First-principles data

Compound	Space group	System	Theory	Remark	Result
Br-exchanged hydroxylated monoclinic HfO2(-111) slab with 2.3 terminal and 2.3 bridging OH nm⁻² and 3.1 Br nm⁻² in place of OH	-	recoil ejection of Br from the surface, one trajectory with 6.028 eV imparted along the outward normal to Br lying 0.29 Å below the uppermost atom and held to the surface by 2 Br-Hf bonds, 1.31 nm² surface cell at 0 K	r2SCAN molecular dynamics	-	perpendicular kinetic energy E⊥ of Br at 131.8 fs 1.49 eV
amorphous Ga-Zn oxide (Ga:Zn = 5:1)	-	Ga atom (bonded to 5 O; to 4 O without the defect; 3.62 Å from the defect) at an O vacancy holding one H (charge +1; as H on metal; the missing O was bonded to 3 Ga; nearest metals Ga at 1.7 Å, Ga at 1.8 Å, Ga at 2.6 Å, Ga at 3.3 Å and Ga at 3.4 Å)	HSE06 on r2SCAN geometries	such values missed their lab check; a learned potential made the glass; includes a lasting rearrangement of the glass	⁷¹Ga quadrupolar coupling constant C_Q -21.7 MHz
fluorinated monoclinic ZrO2(-111), with 18.0 F per nm²	-	reaction Zr* + 4 F* + 2 Hacnac(g) → Zr vacancy + ZrF2(acnac)2(g) + 2 HF(g) (acnac = 4-iminopent-2-en-2-olate) at a top Zr atom (originally bonded to 6 F; already out on the surface, 6.4 Å from its lattice site), in a rebuilt form of the surface, 1.33 nm² cell	ωB97M-V//r2SCAN+rVV10	r2SCAN+rVV10 missed its lab check on which materials etch; the surface has many rebuilt forms, and lower ones may exist; the surface is metastable, as it has a lower form	overall reaction energy per removed atom 2.34 eV
SiHMe3 adsorbed on hydroxylated bixbyite Y2O3(111), with 3.1 bridging OH per nm²	-	undissociated, 0.52 molecules/nm²	ωB97M-V//r2SCAN+rVV10	not checked against measurements; at best metastable, as a reacted form is lower in r2SCAN+rVV10	energy of adsorption, negative when adsorption is favorable -0.67 eV
α-alumina	-	Zr_Al–Y_Al center, global-minimum configuration found for each charge state	r²SCAN	not checked against measurements	lowest principal value of the elastic dipole tensor for q = +1, EF = E_VBM (positive = expansive) 32.2 eV; median eigenvalue of Pij for q = +1 and EF = Ev (positive = lattice expansion) 41.0 eV; largest principal value of the elastic dipole tensor in charge state +1 with the Fermi level at the VBM (positive for lattice expansion) 41.0 eV
bixbyite In2O3	Ia-3	Se on O's site, net spin 1 μB at charge +5 and 0 μB at charge +4	HISS	it has rearranged away from the named sites; one charge is never the lowest (negative U); an unsure charge correction; the host also self-traps holes; such values missed their lab check	vertical valence-band-to-defect transition energy, initial charge +5 1.68 eV
tetragonal strontium titanate	-	Re_Ti, charge +1, spin 1, about C1 symmetry, nucleus: Re with 6 O at 1.91 to 2.00 Å, part of the defect and with the most spin	r2SCAN on HSE06 geometries	some of the distortion may be the host's own	integrated spin magnetization in the atom's Voronoi volume 1.194 electrons
monoclinic ZrO2 (P21/c) alloyed with Si and Sn at 3.12% and 3.12% of the metal sites, respectively	-	zero pressure, one Zr30SiSnO64 SQS	r²SCAN	not checked against measurements	mean optical dielectric constant 4.77
HBr/GaN(10-10) (4.1 molecules nm⁻² adsorbed on the clean surface)	-	removal of one surface atom as GaBr3(g), periodic surface cell, 0.99 nm² in area	rev-vdW-DF2//r2SCAN+rVV10	not checked against measurements; an upper bound	E_removal (easiest site found, any ligands from the surface) 8.19 eV
bare TiC(100)	-	ordered monolayer of the phosphonic acid C12H27O3P (R-PO(OH)2 → RPO3H* + ½ H2, R = dodecyl), 3.57 molecules per nm², 1 per cell	optB88-vdW on rev-vdW-DF2 geometries	not checked against measurements	reaction energy per molecule relative to the uncoated surface and gas-phase molecules (negative = favorable) -3.33 eV
Al,P-codoped polar orthorhombic Hf0.5Zr0.5O2 (Pca2₁) with 6.25% Al and 6.25% P on the cation sites	-	mechanically free, single Hf14Zr14Al2P2O64 SQS, monodomain, long axis as 1, polarization as 3, sign of P taken from the fluorite reference	HSE	not checked against measurements	stiffness tensor element c11 234 GPa; stiffness tensor element c22 319 GPa; stiffness tensor element c33 333 GPa; stiffness tensor element c23 124 GPa; stiffness tensor element c13 79 GPa; stiffness tensor element c12 86 GPa
low-density amorphous InGaZnO4 (5.53 g/cm³)	-	O atom (of a hydroxyl; neighbours Zn at 1.98 Å (which has 4 O), In at 2.15 Å (5 O), In at 2.49 Å (6 O); H at 1.020 Å; 1.02 Å from the defect) at interstitial H (charge +1; as a hydroxyl; nearest metals Zn at 2.3 Å, Ga at 2.5 Å, In at 2.6 Å, Zn at 2.8 Å and In at 2.9 Å), broadening of 1 eV, energy axis shifted so the ZnO peak matches experiment	r2SCAN with half a core hole	such values missed their lab check; a learned potential made the glass	leading-edge position of the O K-edge XAS at σ_abs = 0.25 Mb 533.19 eV; O K-edge XAS centroid (528–548 eV) 540.10 eV; O K-edge XANES peak energy (peak 1 of 3) 534.7 eV; hν at the 2nd of 3 O K-edge absorption maxima 537.0 eV; O K-edge absorption peak energy (3rd of 3 peaks) 541.8 eV
β-gallium oxide	-	Ga-site vanadium, Ga site with 4 O ligands, mean bond length 1.84 Å, net spin moment 0 μB when the charge is +2 and 1 μB when it is +1, metastable geometry at charge +1	DD-r2SCAN	such values missed their lab check	reorganisation energy λ for q = +2, starting at the q = +1 equilibrium geometry 1.36 eV; Huang-Rhys parameter for charge state +2, from the relaxed geometry of charge state +1 26; effective vibrational energy ħΩ of the charge +2 state along the +2/+1 configuration coordinate 47 meV; reorganisation energy λ for q = +1, starting at the q = +2 equilibrium geometry 1.42 eV; Huang-Rhys parameter for charge state +1, from the relaxed geometry of charge state +2 27; effective vibrational energy ħΩ of the charge +1 state along the +2/+1 configuration coordinate 47 meV
a shorted capacitor of polar (Pca21) ZrO2 (001) between W(110) electrodes	-	8 cation planes thick, bcc W strained to fit the film, abrupt single-domain model, polarization counted from cubic fluorite, with 1/2 H added for each outermost cation at its top interface	LDA on r2SCAN+rVV10 geometries	not checked against measurements	difference in average electron barrier height of the two interfaces (polarization up minus down) -0.08 eV; up-polarity energy with respect to down polarity -0.10 J/m^2
CH3CHI(ads) on CO-precovered Ir(111) with a CO areal density of 7.8 × 10^14 cm⁻²	-	slab area 1.03 × 10⁻¹⁴ cm² per cell	rev-vdW-DF2	the layer rearranges into a higher form than its reference, and a lower one may exist; an adsorbed state may be short-lived	net charge of the adsorbed species by Bader analysis 0.25 e; ΔΦ (after minus before adsorption) -0.60 eV; highest-frequency harmonic mode of the adsorbate 3012 cm⁻¹
ordered Mg0.25Zn0.75Se	P-43m	Ta_i, alloy with ordered site occupancies	r2SCAN with HSE06 band edges	a lower state may be missing; a further charge may be stable	lowest stable defect charge state -1 e
interstitial H near the interface of SiO2 on Si(001) (model 2)	-	1.4 Å into the Si from interface 1, bonded to 2 Si at charge +1, bonded to 1 Si at charge -1	r²SCAN	one site in one model; includes a wider rearrangement of the stack; the same calculation in HSE06 missed its lab check	(+1/0) charge transition level above the Si VBM 0.29 eV; (0/-1) charge transition level above the Si VBM 0.68 eV
pre-reaction complex of the gas-phase insertion TaI5 + GeH2 → Ta(GeH2I)I4	-	multiplicity: singlet	PW6B95-D3(BJ)//ωB97X-D3(BJ)	not checked against measurements	ΔH_298 with respect to the isolated reactants -145.6 kJ/mol
reaction SiCl* → Cl* + Si* on Si-terminated NbSi2(10-12) precovered with 3.9 N per nm²	-	slab area 1.53 × 10⁻¹⁴ cm² per cell	rev-vdW-DF2	the layer has a lower arrangement that the search missed; the surface itself rearranges; the search may have missed a lower arrangement of the layer	Si-Cl bond length in the transition state (breaking bond) 2.62 Å; TS imaginary mode frequency with a frozen slab (absolute value) 72 cm⁻¹; net Bader charge of the adsorbate at the transition state -0.54 e; ΔZPE‡ (forward) -0.02 eV
hydroxylated (101) face of α-cristobalite SiO2 with 4.9 OH nm⁻² present as single silanols	-	band of the Si-O stretch of OH bonded to Hf and Si (one mode per cell) at the reacting site before the step O-HfCl3* + H → O-HfCl2* + HCl (earlier: HfCl4 binds at O-H and loses Cl as HCl), computational cell 1.6 nm² in area	rev-vdW-DF2	not checked against measurements; less sure, as it couples to atoms that were held	integrated IR absorption intensity per cell, polarised along the surface normal 37 km/mol
HfO2/SiO2/(110) Si heterostructure	-	Si atom (bonded to 3 O at 1.63 to 1.73 Å; 1.4 Å from the defect's centre; 0.9 Å into the amorphous SiO2 from the SiO2/HfO2 interface nearest the channel's upper face) at an O vacancy (charge 0; 1.0 Å into the amorphous SiO2 from the SiO2/HfO2 interface nearest the channel's upper face) in a stack	r2SCAN ΔSCF on HSE06 geometries	atoms' shifts narrowly missed their lab check; one small model of the interface; the frozen core made Si's shifts 12% too large in test molecules; includes this model's interface dipole	ΔBE(Si 2p) vs. the interior mean of defect-free Si 2.40 eV
the reaction CH3CH2CH2CH2* → CH3CH2CH2CH* + H* on Si-terminated TiSi(210) (axes b < c < a)	-	-	harmonic transition-state theory on optB88-vdW//rev-vdW-DF2	the same calculation in rev-vdW-DF2 missed its lab check on barriers; the barrier may be too low, as DFT didn't follow the whole path	log10 of the forward rate constant in s⁻¹ at 200 °C 5.7; log10 of the forward rate constant in s⁻¹ at 300 °C 6.9; log10 of the forward rate constant in s⁻¹ at 400 °C 7.8; 300 °C reverse rate constant per site at unit coverages, log10(k/s⁻¹) 4.6
bare rutile SnO2(110)	-	ordered monolayer of the thiol C11H24OS (R-SH → RS* + H*, R = 11-hydroxyundecyl, H* on a surface anion), 3.11 molecules per nm², 2 per cell	rev-vdW-DF2	sensitive to the slab's thickness	number of tail bonds in the gauche conformation 0 per cell; number of adsorbate–surface bonds averaged over the molecules 1 per molecule; mean molecule–substrate sulfur–tin bond distance 2.51 Å
hydroxyl-terminated monoclinic-phase ZrO2(001) carrying 7.5 bridging OH groups per nm², after 0.9 OH groups per nm² were each replaced by one F	-	periodic surface cell, 1.07 nm² in area	rev-vdW-DF2//r2SCAN+rVV10	-	ΔE_vac vs. the unmodified surface (referenced to the potential deep in the slab) 0.13 eV